Relaxed structures from a DFT study of In on P's site at the In core of the 30° Shockley partial in InP (F-43m)

They can include metastable forms and reference structures, such as a clean host or a free molecule. Learned potentials proposed many of the starting structures, and made any amorphous part.

The defect in the dipole's cell (In289P287), relaxed in r2SCAN:
576
Lattice="22.3452 -20.4671 0.9988 21.172 20.4671 -0.9253 0 0 16.707" pbc="T T T"
P 13.01 9.785 -0.375
In 27.553 7.2 -0.277
P 27.513 9.758 -0.265
In 15.436 10.637 -0.256
In 29.906 10.631 -0.348
P 17.89 6.396 -0.223
P 25.142 6.366 -0.209
In 20.311 7.232 -0.195
P 20.282 9.787 -0.201
In 22.697 10.628 -0.204
P 15.473 13.198 -0.225
P 22.701 13.184 -0.158
In 17.901 14.043 -0.153
In 25.107 14.033 -0.198
P 25.14 16.588 -0.111
In 15.854 0.451 0.031
P 18.02 16.597 -0.034
In 20.431 17.472 -0.034
P 13.52 -0.476 0.139
In 27.943 -3.004 0.246
In 13.542 -3.032 0.292
P 30.521 -7.24 0.403
In 11.171 -6.572 0.483
P 11.224 -4.056 0.494
P 33.038 -3.821 0.48
P 8.734 -7.293 0.618
In 32.969 -6.399 0.562
In 6.354 -3.008 0.741
In 35.487 -2.911 0.875
P 6.404 -0.444 0.878
In 4.072 0.47 1
P 42.998 -0.437 1.113
In 40.608 0.433 1.186
P 4.415 3.005 1.25
P 35.654 -0.377 1.269
In 6.865 3.834 1.311
P 6.923 6.39 1.428
In 35.932 3.906 1.529
P 9.982 -0.639 1.632
P 35.966 6.453 1.559
In 9.361 7.206 1.628
P 11.894 2.926 1.723
P 33.531 3.126 1.671
In 31.147 7.266 1.683
P 31.127 9.815 1.721
In 11.802 10.65 1.703
In 28.85 3.766 1.816
P 28.772 6.339 1.789
P 14.245 6.387 1.781
P 16.654 9.792 1.843
In 26.311 10.62 1.827
P 31.295 -0.478 1.925
P 26.433 2.957 1.922
In 14.304 3.832 1.851
P 21.52 6.38 1.899
In 16.669 7.234 1.861
In 23.933 7.221 1.878
P 23.901 9.777 1.879
In 19.076 10.633 1.892
P 19.098 13.19 1.939
P 26.305 13.176 1.874
In 21.513 14.042 1.945
In 26.579 0.404 2.028
P 19.176 2.983 1.95
In 21.59 3.826 1.954
P 21.594 16.599 2.049
In 23.999 17.467 2.011
P 24.172 -0.442 2.085
In 12.247 0.415 2.144
In 19.336 0.434 2.125
P 16.936 -0.418 2.184
P 19.547 -17.473 2.303
In 21.951 -16.613 2.255
P 22.009 -14.055 2.338
In 24.423 -13.208 2.345
In 21.974 -6.391 2.345
P 21.903 -3.836 2.26
P 29.227 -3.846 2.342
In 17.086 -2.973 2.296
In 24.312 -2.992 2.266
In 33.53 0.658 2.312
In 17.199 -13.187 2.399
P 17.193 -10.633 2.428
P 24.439 -10.649 2.376
In 19.6 -9.79 2.379
In 26.86 -9.808 2.423
P 19.565 -7.235 2.361
P 26.846 -7.249 2.39
In 14.741 -6.404 2.447
P 14.697 -3.846 2.407
In 31.651 -2.96 2.428
In 29.272 -6.404 2.469
In 9.965 -3.104 2.477
P 31.727 -10.688 2.577
In 12.368 -9.827 2.561
P 12.348 -7.275 2.607
P 34.181 -7.249 2.674
In 7.532 -6.442 2.715
P 7.565 -3.89 2.777
In 7.836 0.431 2.807
In 36.611 -6.399 2.856
P 36.685 -3.839 2.956
In 39.132 -3.004 3.039
P 2.997 -0.44 3.11
P 39.388 -0.452 3.244
In 0.611 0.44 3.174
In 36.994 0.377 3.354
P 8.142 2.932 3.382
P 37.108 2.963 3.57
P 10.587 6.314 3.74
In 34.769 7.275 3.663
In 10.596 3.731 3.752
In 32.383 3.982 3.784
P 32.343 6.511 3.782
P 13.009 9.785 3.814
In 29.925 10.647 3.821
P 30.037 2.962 3.92
In 13.004 7.216 3.856
In 27.561 7.22 3.875
P 27.525 9.778 3.9
In 15.433 10.643 3.924
In 30.115 0.385 4.033
P 15.523 2.984 3.981
P 22.812 2.974 4.045
In 17.952 3.826 4.028
In 25.218 3.819 4.003
P 17.885 6.383 3.963
P 25.152 6.375 3.958
In 20.307 7.224 3.988
P 20.285 9.782 3.981
In 22.702 10.629 3.976
P 15.46 13.205 3.962
P 22.718 13.188 4.022
In 17.886 14.045 4.029
In 25.128 14.044 3.981
P 17.962 16.602 4.133
P 25.21 16.606 4.067
In 20.382 17.467 4.137
P 27.725 -0.454 4.157
P 20.571 -0.431 4.195
In 15.656 0.437 4.239
In 22.965 0.424 4.162
P 23.145 -17.469 4.342
In 25.562 -16.608 4.346
In 20.692 -2.983 4.337
In 18.327 -16.623 4.397
P 25.632 -14.051 4.438
In 20.797 -13.206 4.431
P 23.195 -7.241 4.436
P 18.295 -3.836 4.377
P 25.545 -3.845 4.364
In 27.966 -2.996 4.396
P 13.219 -0.43 4.371
P 18.389 -14.06 4.473
In 28.056 -13.204 4.507
P 20.806 -10.645 4.464
P 28.089 -10.643 4.523
In 15.992 -9.796 4.527
In 23.22 -9.799 4.46
P 15.962 -7.244 4.519
In 18.362 -6.39 4.451
In 25.614 -6.401 4.464
P 33.009 -3.738 4.531
In 13.471 -2.982 4.476
P 13.594 -10.65 4.621
In 30.518 -9.793 4.642
P 30.53 -7.22 4.579
In 11.109 -6.361 4.668
In 32.952 -6.317 4.708
P 11.056 -3.768 4.689
P 8.731 -7.265 4.793
In 6.449 -3.001 4.91
In 35.472 -2.965 5.044
P 6.756 -0.441 5.001
In 4.314 0.43 5.141
In 33.589 0.654 5.11
P 42.899 -0.44 5.296
In 40.509 0.432 5.377
P 4.457 2.985 5.416
P 35.839 -0.462 5.48
In 6.893 3.823 5.468
P 6.937 6.386 5.59
In 35.955 3.897 5.67
P 35.975 6.447 5.735
P 33.567 3.103 5.844
In 9.366 7.218 5.795
P 11.844 2.897 5.933
In 31.14 7.293 5.889
P 31.125 9.837 5.906
In 11.793 10.691 5.873
In 14.272 3.815 6.047
In 28.8 3.853 5.971
P 14.224 6.383 5.977
P 28.751 6.404 5.97
In 16.656 7.23 6.04
P 16.643 9.79 6.025
In 26.317 10.605 6.006
P 31.444 -0.374 6.11
P 19.191 2.982 6.126
P 26.411 2.974 6.098
In 21.605 3.822 6.133
P 21.53 6.377 6.076
In 23.944 7.215 6.054
P 23.906 9.77 6.057
In 19.069 10.631 6.068
P 19.091 13.188 6.114
P 26.303 13.162 6.058
In 21.509 14.042 6.116
In 26.515 0.421 6.224
P 21.596 16.6 6.196
In 24.002 17.476 6.159
P 16.965 -0.428 6.281
P 24.128 -0.442 6.274
In 19.36 0.432 6.262
In 21.932 -16.611 6.432
P 21.891 -3.839 6.435
In 24.296 -2.992 6.422
P 19.524 -17.476 6.475
P 22.002 -14.053 6.514
In 24.416 -13.196 6.523
P 19.566 -7.235 6.542
In 21.976 -6.393 6.519
P 14.701 -3.851 6.536
P 29.244 -3.808 6.499
In 17.091 -2.98 6.456
In 31.669 -2.894 6.514
In 17.204 -13.186 6.573
P 17.195 -10.632 6.61
P 24.441 -10.638 6.551
In 19.602 -9.79 6.557
In 26.864 -9.793 6.601
P 26.856 -7.232 6.562
In 14.749 -6.407 6.606
In 29.28 -6.369 6.64
In 12.105 0.411 6.567
In 12.368 -9.819 6.7
P 12.352 -7.272 6.698
P 31.728 -10.675 6.751
P 34.154 -7.205 6.835
In 7.529 -6.459 6.904
In 9.93 -3.102 6.919
In 36.593 -6.391 7.047
P 7.536 -3.911 7.002
P 36.655 -3.835 7.154
In 39.097 -2.988 7.222
P 3.025 -0.428 7.191
In 7.692 0.453 7.235
In 0.631 0.44 7.278
P 39.325 -0.434 7.464
In 36.931 0.46 7.594
P 8.099 2.973 7.585
P 9.939 -0.628 7.745
P 37.107 3.015 7.751
In 34.758 7.29 7.831
In 10.567 3.76 7.949
In 32.371 3.899 7.939
P 10.578 6.34 7.917
P 32.355 6.455 7.95
In 12.988 7.264 8.04
P 12.98 9.849 8.01
In 29.909 10.634 8.01
In 30.124 0.524 8.095
P 15.556 2.987 8.149
P 29.982 3.054 8.07
P 17.896 6.397 8.135
P 25.145 6.369 8.147
In 27.553 7.207 8.085
P 27.515 9.765 8.092
In 15.423 10.656 8.105
P 22.813 2.968 8.233
In 17.971 3.845 8.198
In 25.221 3.815 8.197
In 20.318 7.231 8.161
P 20.286 9.786 8.156
In 22.702 10.626 8.151
P 15.441 13.216 8.152
P 22.703 13.182 8.197
In 17.878 14.05 8.203
In 25.11 14.028 8.155
P 25.142 16.585 8.242
P 27.756 -0.424 8.29
P 17.998 16.604 8.275
In 20.415 17.472 8.297
P 20.53 -0.428 8.387
In 22.936 0.415 8.361
In 15.859 0.452 8.389
P 23.151 -17.471 8.502
In 25.571 -16.609 8.502
P 25.515 -3.841 8.518
In 20.689 -2.98 8.519
In 27.918 -2.973 8.517
P 13.524 -0.473 8.495
In 18.337 -16.613 8.578
P 25.636 -14.052 8.603
In 20.798 -13.203 8.61
P 20.809 -10.645 8.64
In 23.221 -9.798 8.637
P 23.195 -7.242 8.61
In 18.352 -6.385 8.628
In 25.611 -6.396 8.632
P 18.283 -3.828 8.558
P 32.971 -3.706 8.627
In 13.545 -3.029 8.649
P 18.392 -14.053 8.651
In 28.063 -13.214 8.673
P 28.089 -10.649 8.697
In 15.978 -9.79 8.703
P 15.945 -7.233 8.7
P 30.522 -7.212 8.75
P 13.569 -10.622 8.795
In 30.512 -9.784 8.816
In 11.173 -6.568 8.839
In 32.934 -6.271 8.884
P 11.227 -4.052 8.851
P 8.736 -7.29 8.974
In 6.356 -3.007 9.094
In 35.42 -2.911 9.23
P 6.406 -0.442 9.229
In 4.074 0.472 9.351
P 42.988 -0.437 9.452
In 40.597 0.433 9.515
P 35.654 -0.381 9.633
P 4.418 3.007 9.602
In 6.868 3.842 9.663
P 6.928 6.4 9.78
In 35.927 3.902 9.851
P 35.966 6.45 9.901
P 9.983 -0.636 9.988
P 33.531 3.114 10.026
In 9.365 7.229 9.979
In 31.15 7.272 10.05
P 11.895 2.932 10.076
P 14.244 6.402 10.129
P 31.129 9.821 10.082
In 11.763 10.792 10.078
P 31.226 -0.356 10.172
In 14.302 3.843 10.202
In 28.834 3.808 10.221
P 28.766 6.372 10.17
In 16.67 7.244 10.213
In 23.939 7.219 10.239
P 16.651 9.801 10.195
P 23.905 9.776 10.236
In 19.073 10.641 10.243
In 26.315 10.617 10.189
P 26.308 13.175 10.23
P 19.183 2.981 10.306
P 26.429 2.965 10.291
In 21.598 3.823 10.313
P 21.526 6.378 10.256
P 19.091 13.199 10.288
In 21.508 14.046 10.294
P 24.171 -0.442 10.448
In 26.574 0.411 10.392
P 21.582 16.604 10.387
In 23.991 17.468 10.356
In 31.49 -2.851 10.517
P 16.943 -0.421 10.539
In 12.248 0.419 10.498
In 19.344 0.432 10.482
P 19.543 -17.474 10.645
In 21.947 -16.615 10.602
P 21.911 -3.836 10.612
P 29.132 -3.835 10.615
In 24.324 -2.994 10.612
In 33.51 0.631 10.638
P 22.006 -14.057 10.689
In 17.198 -13.188 10.747
In 24.42 -13.21 10.697
P 24.434 -10.652 10.727
In 19.601 -9.79 10.729
P 19.569 -7.235 10.711
P 26.83 -7.25 10.734
In 21.979 -6.391 10.691
In 17.094 -2.975 10.652
P 17.194 -10.634 10.778
In 26.853 -9.808 10.774
In 14.744 -6.403 10.802
In 29.248 -6.387 10.803
P 14.702 -3.845 10.763
In 9.965 -3.102 10.833
P 31.725 -10.658 10.929
In 12.37 -9.823 10.919
P 12.351 -7.272 10.963
P 34.077 -7.058 11.099
In 7.533 -6.44 11.07
P 7.565 -3.888 11.132
In 36.567 -6.346 11.229
In 7.835 0.433 11.159
P 36.701 -3.797 11.306
In 39.143 -2.996 11.363
P 2.99 -0.439 11.457
In 0.602 0.436 11.517
P 39.415 -0.447 11.587
In 37.043 0.43 11.669
P 8.141 2.935 11.735
P 37.119 3.002 11.899
In 34.771 7.261 12.014
In 10.595 3.738 12.103
In 32.391 3.957 12.147
P 10.586 6.323 12.088
P 32.347 6.489 12.14
P 12.998 9.819 12.142
In 12.997 7.241 12.194
In 29.924 10.648 12.181
P 30.051 2.926 12.292
P 15.524 2.98 12.325
P 17.887 6.383 12.31
P 25.153 6.373 12.323
In 20.307 7.227 12.338
In 27.561 7.221 12.26
P 20.286 9.785 12.329
P 27.525 9.779 12.268
In 22.701 10.633 12.327
In 15.427 10.659 12.273
P 15.452 13.22 12.304
In 25.127 14.047 12.332
In 30.151 0.333 12.375
P 22.815 2.97 12.407
In 17.952 3.826 12.378
In 25.22 3.816 12.374
P 22.716 13.193 12.371
In 17.881 14.058 12.379
P 25.201 16.61 12.416
P 27.742 -0.455 12.52
In 22.972 0.419 12.527
P 17.964 16.615 12.477
In 20.383 17.469 12.485
P 20.577 -0.435 12.555
In 15.657 0.434 12.589
P 23.137 -17.473 12.69
In 18.338 -16.608 12.742
In 25.555 -16.616 12.697
P 25.547 -3.85 12.721
P 18.306 -3.838 12.733
In 33.09 -3.276 12.68
In 20.706 -2.987 12.695
In 27.969 -2.997 12.72
P 13.219 -0.431 12.723
P 25.623 -14.061 12.79
P 18.392 -14.049 12.824
In 20.799 -13.201 12.784
P 20.803 -10.643 12.817
In 23.217 -9.8 12.812
P 23.187 -7.243 12.789
In 18.365 -6.393 12.803
In 25.606 -6.406 12.812
In 13.472 -2.983 12.829
In 28.045 -13.22 12.859
P 28.065 -10.663 12.876
In 15.993 -9.801 12.879
P 30.451 -7.256 12.931
P 15.965 -7.248 12.872
P 13.595 -10.662 12.974
In 30.49 -9.818 12.997
In 11.11 -6.362 13.024
P 11.057 -3.769 13.043
P 8.731 -7.264 13.149
In 32.778 -6.181 13.239
In 6.442 -3 13.262
P 6.75 -0.44 13.352
In 33.657 0.565 13.44
In 35.654 -2.824 13.5
In 4.306 0.428 13.492
P 42.904 -0.439 13.65
In 40.517 0.439 13.73
P 4.452 2.983 13.768
In 6.889 3.818 13.821
P 35.99 -0.33 13.853
P 6.934 6.379 13.943
In 35.951 3.868 14.022
P 35.97 6.424 14.088
In 9.364 7.209 14.149
P 33.57 3.031 14.192
In 31.141 7.279 14.242
In 11.796 10.67 14.226
P 11.842 2.894 14.282
P 14.226 6.374 14.303
P 28.763 6.358 14.338
P 31.125 9.825 14.26
P 31.549 -0.652 14.385
In 14.271 3.808 14.387
In 28.829 3.793 14.354
P 21.524 6.378 14.429
In 16.655 7.228 14.385
In 23.937 7.218 14.41
P 16.646 9.788 14.363
P 23.901 9.773 14.411
In 19.07 10.634 14.415
In 26.311 10.612 14.364
P 26.299 13.168 14.412
P 19.186 2.98 14.478
P 26.423 2.957 14.463
In 21.599 3.823 14.486
P 19.097 13.192 14.456
In 21.512 14.047 14.465
In 23.997 17.478 14.514
P 16.963 -0.431 14.633
P 24.146 -0.448 14.639
In 19.357 0.43 14.615
In 26.541 0.403 14.596
P 21.59 16.605 14.553
P 19.52 -17.468 14.827
In 21.929 -16.615 14.784
P 21.908 -3.84 14.798
In 17.091 -2.984 14.807
In 24.32 -2.998 14.792
P 21.996 -14.058 14.868
In 17.198 -13.195 14.927
In 24.409 -13.208 14.876
P 24.423 -10.653 14.906
In 19.599 -9.793 14.912
P 26.802 -7.268 14.927
P 19.565 -7.237 14.897
In 21.976 -6.395 14.875
P 14.702 -3.856 14.888
P 29.157 -3.885 14.882
In 12.102 0.409 14.917
P 17.192 -10.639 14.965
In 26.844 -9.823 14.958
In 14.748 -6.412 14.959
In 29.22 -6.448 15.006
P 31.725 -10.685 15.101
In 12.369 -9.831 15.053
P 12.353 -7.282 15.051
P 34.166 -7.23 15.188
In 31.598 -3.205 15.152
In 7.526 -6.456 15.258
In 9.927 -3.103 15.271
In 36.598 -6.387 15.396
P 7.531 -3.909 15.353
P 3.023 -0.427 15.547
P 36.757 -3.834 15.554
In 39.17 -2.979 15.609
In 0.628 0.439 15.636
In 7.687 0.448 15.587
P 39.364 -0.425 15.836
P 8.095 2.967 15.938
In 36.997 0.527 15.995
P 9.936 -0.629 16.096
P 37.124 3.066 16.129
In 34.757 7.269 16.185
In 10.563 3.749 16.301
In 32.379 3.867 16.273
P 10.577 6.326 16.27
P 32.352 6.425 16.297
P 30.035 2.886 16.413
In 13 7.216 16.38
In 30.237 0.308 16.452
P 15.551 2.985 16.497
In 17.964 3.844 16.548
In 25.216 3.811 16.546
P 22.807 2.967 16.585
P 27.799 -0.464 16.655
P 20.526 -0.429 16.739
In 22.933 0.414 16.712
P 23.147 -17.471 16.857
In 18.357 -16.595 16.94
In 25.568 -16.614 16.856
P 25.532 -3.853 16.904
P 18.28 -3.83 16.912
In 20.686 -2.982 16.871
P 25.632 -14.058 16.956
P 18.398 -14.04 17.008
In 20.803 -13.197 16.965
In 28.06 -13.225 17.027
P 20.808 -10.641 16.997
In 23.219 -9.8 16.995
P 23.186 -7.244 16.972
In 18.349 -6.387 16.983
In 25.601 -6.408 17.006
P 28.084 -10.661 17.052
P 13.566 -10.639 17.149
In 15.975 -9.797 17.057
P 15.943 -7.239 17.054
In 30.512 -9.812 17.173
